Calculated properties

the reaction Co(Me-amd)2* → Co(Me-amd)* + Me-amd* on Si-terminated CoSi2(111) precovered with 5.4 CH3 per nm² (1.49 nm² cell, Me-amd: N,N'-dimethylacetamidinate) was studied in optB88-vdW//rev-vdW-DF2 (remark: the same calculation in rev-vdW-DF2 missed its lab check on clean surfaces' barriers; the barrier may be far too high, as the path may not begin at the reactant's lowest pose; the surface itself rearranges; the barrier may be far too high, as the top wasn't joined to the reactant; no saddle, as the path falls straight to the products), where its energy of the proposed path's top relative to the gas-phase reactant equals -2.70 eV.

Within rev-vdW-DF2, AlH3(N(CH3)3)* → AlH3* + N(CH3)3* on Ru(0001) precovered with 13.8 Al per nm² (1.02 nm² cell) (remark: this method missed its lab check on clean surfaces' barriers; the surface itself rearranges; no saddle, as the path falls straight to the products) is found to have an energy of the proposed path's top relative to the gas-phase reactant of -0.82 eV.

Within RPBE//rev-vdW-DF2, the reaction Pt(CH3)2(cod)* → Pt(CH3)2* + cod* on Pt(111) (cod: 1,5-cyclooctadiene) (remark: it probably has a faster way to split; no saddle, and the path may rise further) is found to have an energy of the proposed path's top relative to the gas-phase reactant of 0.39 eV.

Within RPBE//rev-vdW-DF2, the dissociation of Al(C2H5)3* into Al(C2H5)2* and C2H5* on the Al-terminated Al3Ta(110) slab precovered by C2H5 at 5.0 per nm² (1.4 nm² cell) (remark: the layer rearranges into a higher form than its reference, and a lower one may exist; no saddle, and the path may rise further) is found to have an energy of the proposed path's top relative to the gas-phase reactant of 4.34 eV.

the surface reaction O2(a) → 2 O(a) on iridium (211) precovered with 1.6 MeCp per square nanometre (1.82 nm² cell) was studied in r²SCAN+rVV10//rev-vdW-DF2 (remark: the same calculation in rev-vdW-DF2 missed its lab check on clean surfaces' barriers; any barrier to entering the layer is left out; no saddle was found on the path), where its energy of the proposed path's top relative to the gas-phase reactant equals -2.61 eV.

the reaction Co(tmeda)Cl2* → Co(tmeda)Cl* + Cl* on Co(0001) (tmeda: tetramethylethylenediamine) was studied in optB88-vdW//rev-vdW-DF2 (remark: the same calculation in rev-vdW-DF2 missed its lab check; the path may not begin at the reactant's pose; it probably has a faster way to split; no saddle was found on the path; further bonds break past the saddle), where its energy of the proposed path's top relative to the gas-phase reactant equals -3.01 eV.

Within rev-vdW-DF2, SiHCl3(ads) → SiCl3(ads) + H(ads) on TiSi2(111) (C54 phase, Si termination, Ti precoverage 17.6 nm⁻²) (1.36 nm² cell) (remark: this method missed its lab check on clean surfaces' barriers; the program warned about an electronic state; no saddle, as the path falls straight to the products; a reactant or product has no intact minimum; further bonds break past the saddle) is found to have an energy of the proposed path's top relative to the gas-phase reactant of -0.45 eV.

Within r²SCAN+rVV10//rev-vdW-DF2, the conversion of surface-bound HCOOH to surface-bound COOH and one H adatom on Rh(211) with acac preadsorbed at an areal density of 1.7 nm⁻² (1.78 nm² cell, acac: acetylacetonate) (remark: the same calculation in rev-vdW-DF2 missed its lab check on clean surfaces' barriers; any barrier to entering the layer is left out; no saddle, as the path falls straight to the products; the slab's lower magnetic state isn't used) is found to have an energy of the proposed path's top relative to the gas-phase reactant of -1.07 eV.